First-principles data

Compound & Space group & System & experiment & Theory & Remark & Result \\
\hline
BeTiNi2 & P4/mmm & - & - & TPSS & doubtful: it includes the strain energy of another functional's geometry & formation energy from the elements -0.39 eV per atom \\
AgCuCl2 & P3m1 & - & - & DFT-HSE06 & - & theoretical band gap 2.05 eV \\
Hf3S4Se2 & Cm & Bi substituting for Se (site 2 of 2), 1 in 6 & - & PBE+D3(BJ) & - & unit-cell parameter a 13.58 Å; cell parameter along the b axis 3.604 Å; lattice parameter c 8.732 Å; average distance from the dopant site to its 3 nearest neighbors 3.030 Å; ΔV_atom/V_atom 1.490 % \\
(100) FeB-type TiSi surface & Pnma & film thickness 12.9 Å & - & PBE+D2 & - & DOS within ~0.2 eV of EF 0.532 states/eV per atom \\
ScAuSi & P-6m2 & - & - & PET-OMAD-S (machine-learned potential) & - & formation energy from the elements -0.84 eV per atom \\
TaO2 & I41/amd & (110) surface, 4.3 Å film & - & DFT-r2SCAN & - & electron work function 3.22 eV \\
Pb2SnSiCl12 & C2 & - & - & optB88-vdW & doubtful: the cell and its end members may not have kept one structure & E_mix (ref. PbSiCl6 and PbSnCl6, both P312) -0.237 meV per atom \\
(001) rock-salt TiC surface & - & film thickness 13.0 Å & - & DFT-PBE & - & nearest-neighbor distance averaged over all atoms 2.126 Å; slab thickness between the outermost nuclei 10.91 Å; minimum interatomic distance 2.077 Å \\
Zr3TiS5Se3 & P3m1 & Cl on the S site (site 5 of 5), 6.67% Cl doping & - & DFT (LDA) & - & theoretical ε(lowest unoccupied) − ε(highest occupied) 0.000 eV \\
sphalerite-type CdSe & - & - & a = 6.082 Å (zincblende, 300 K), density = 5.66 g/cm³ (zinc blende) & DFT-PBEsol & - & unit-cell parameter a 6.073 Å; crystallographic density Dx 5.675 g/cm3; nearest-neighbor distance averaged over all atoms 2.630 Å; minimum interatomic distance 2.630 Å \\
(010) HfTiO4 surface & Pc & film thickness 4.9 Å & - & MACE-MPA-0+D3(BJ) (machine-learned potential) & - & specific surface energy 0.98 J/m² \\
(110) tetragonal WSi2 surface & - & film thickness 9.1 Å & WSi2 (hexagonal, P6222): band gap = 0.4 eV (film, thermal gap from intrinsic region above 800 K, metastable phase, sheet resistivity vs temperature) & DFT-PBEsol & - & theoretical band gap 0.00 eV \\